Computed values

PtSnSe3 (Pnma), (001) surface by r2SCAN+rVV10 -> electron work function 4.52 eV
Sr3Y2P4 (C2/m) by DFT (r2SCAN) -> D_calc 3.73 g/cm³, energy relative to the most stable decomposition products 55 meV/atom, cohesive energy per atom 4.50 eV atom⁻¹